Computed values

Within PET-OMAD-S (machine-learned potential), silver at the mercury position (Ag_Hg) in Ca2HgSn [Fm-3m] (on 1 of 8 sublattice sites) is found to have a substitution energy E_sub of 0.62 eV.
Within r²SCAN, a neutral Al vacancy (4-fold site) in Al4Ta2C5 [C2/m] (33-atom cell) is found to have a mean outward NN displacement Δr around the defect of 0.117 Å and a largest displacement of a host atom of 0.142 Å.
A neutral Cu vacancy (site 2 of 2) in AgCu4F8 [C2/m] (26-atom cell) was studied in LDA, where its total spin moment m_s of the cell equals 6.346 μB and its largest local magnetic moment (spin contribution) equals 0.638 μB.
SrV3O8(110) [C2/m] (t_film = 9.3 Å) was studied in HSE06, where its largest local magnetic moment (spin contribution) equals 0.665 μB.
BaCaHgBi2 [Cmc2_1] was studied in PBEsol, where its minimum optical phonon frequency ω_min at the Γ point (imaginary modes negative) equals 30.46 cm^-1.
Au4Ag7Sb [C2/m] was studied in PET-OMAD-S (machine-learned potential) (remark: without LO-TO splitting), where its highest optical phonon frequency at Γ equals 155 cm^-1.
Within HSE06, GeSi5(0001) [R32] (slab thickness 12.7 Å, H-passivated) is found to have an E_vac − E_VBM of 4.82 eV.
B substituting for Ga in In3GaP4 [P-4m2] (1 in 4) was studied in r²SCAN+SOC, where its substitution energy E_sub equals 1.98 eV.
Within PET-OMat-S (machine-learned potential), a neutral strontium vacancy defect (Vac_Sr) in Sr2AuBi [P4/mmm] (32-atom simulation cell, with respect to the elemental phases) is found to have a formation energy E_f of 1.87 eV.
Within PBEsol, arsenic at the selenium position (As_Se) (site 2 of 5) in Cd8S3Se5 [P3m1] (on 1 of 15 sublattice sites) (remark: doubtful: the moment doesn't fit the electron count, so bands are partly filled on this k-mesh) is found to have a total spin moment m_s of the cell of 0.551 μB and a largest local magnetic moment (spin contribution) of 0.154 μB.
Within r²SCAN, MgSc2Ir(110) [P4/mmm] (t_film = 13.2 Å) is found to have a work function of 3.57 eV.
Within r²SCAN, Mg3Y2Au4(10-10) [P-3m1] (t_film = 8.2 Å) is found to have a surface energy of 1.07 J/m^2.
Within HSE06, a neutral oxygen vacancy defect (Vac_O) (site 2 of 3) in nickel(II) diselenite [C2/c] (supercell size: 32 atoms) is found to have a calculated widest DOS gap near the Fermi level E_F of 2.720 eV, a calculated ε(lowest unoccupied) − ε(highest occupied) of 2.720 eV, a total spin moment m_s of the cell of 0.000 μB and a largest local magnetic moment (spin contribution) of 1.774 μB.
The (010) surface of GaAlPSb [Cm] (4.1 Å film) was studied in PBEsol, where its CBM depth below vacuum equals 3.83 eV.
Germanium at the phosphorus position (Ge_P) in LaPS [Pnma] (on 1 of 8 sublattice sites) was studied in r²SCAN+D3(BJ)-ATM (remark: doubtful: the moment doesn't fit the electron count, so bands are partly filled on this k-mesh), where its total spin moment m_s of the cell equals 0.876 μB and its largest local magnetic moment (spin contribution) equals 0.160 μB.
Within AM05, Hf3InN2 [P6_3/mmc] is found to have an average DOS within approximately ±0.4 eV of the Fermi level of 0.445 states/eV per atom.
Sc9Ni3PtAu5 [Cm] (dopants far apart) was studied in HSEsol (remark: doubtful: it includes the strain energy of another functional's geometry), where its E_int of the pair (< 0 for attraction) equals -0.144 eV.
The (010) surface of BaAs3 [P21/c] (7.8 Å film) was studied in EV93 (remark: doubtful: the gap is so narrow that the bands may be crossed or inverted), where its calculated minimum direct band gap equals 0.085 eV.
Mg2La3In(101) [P4/mmm] (t_film = 14.8 Å) was studied in HISS, where its calculated energy band gap equals 0.00 eV.
Pb4MgS3Se2 [I4mm] was studied in PET-OMat-S (machine-learned potential), where its atomic volume equals 26.8 Å^3/atom.
Within PBEsol, neutral carbon at an interstitial site (C_i) in Cr2Pd9Sb [P4/mmm] (24-atom simulation cell, with respect to the elemental phases) is found to have a formation energy E_f of 1.77 eV.
Ni substituting for Ti in cubic SrTiO3 [Pm-3m] (7.14% Ni) was studied in HSE06, where its unit cell dimension a equals 3.884 Å, its mean dopant–neighbour distance over the 6 closest atoms equals 1.887 Å and its lattice volume change on a per-atom basis equals -0.829 %.
Within HSE06, the (010) surface of Ba2SeTe [Pmmn] (13.5 Å film) is found to have a surface energy of 0.26 J/m^2.
Within LDA, Mg8LaAg4 [I4/mmm] is found to have an average DOS within approximately ±0.4 eV of the Fermi level of 0.528 states/eV per atom.
A neutral S-on-Te antisite (next to 1 Ga and 2 In) in In2Ga2STe5 [Cm] (30-atom cell) was studied in LC-ωPBE (remark: doubtful), where its calculated widest DOS gap near the Fermi level E_F equals 5.351 eV and its calculated ε(lowest unoccupied) − ε(highest occupied) equals 5.351 eV.
Within PBEsol, B substituting for Ge (site 2 of 2) in SnGe3O8 [C2] (1 in 6) is found to have a calculated widest DOS gap near the Fermi level E_F of 2.453 eV and a calculated ε(lowest unoccupied) − ε(highest occupied) of 0.279 eV.
TeAsCl [Cmc21] was studied in rev-vdW-DF2, where its effective mass of electrons equals 0.19 m0.
Zr3Co2PdAl3(10-10) [P-62m] (t_film = 18.0 Å) was studied in vdW-DF-cx, where its work function equals 3.35 eV.
The (100) surface of ScGeTaO6 [P42nm] (4.6 Å film) was studied in PBEsol, where its calculated minimum direct band gap equals 3.619 eV.
Within HSE06, silicon at the phosphorus position (Si_P) in GaAlPAs [P3m1] (on 1 of 9 sublattice sites) (remark: doubtful: it includes the strain energy of another functional's geometry) is found to have a substitution energy E_sub of 2.68 eV.
Within LDA, ruthenium at the tungsten position (Ru_W) in 2H-tungsten(IV) telluride (25% Ru doping) (remark: doubtful: the moment doesn't fit the electron count, so bands are partly filled on this k-mesh) is found to have a total spin moment m_s of the cell of 0.617 μB and a largest local magnetic moment (spin contribution) of 0.427 μB.
BaGa2O4 [Fd-3m] was studied in MS-B86bl, where its formation energy per atom equals -1.80 eV/atom.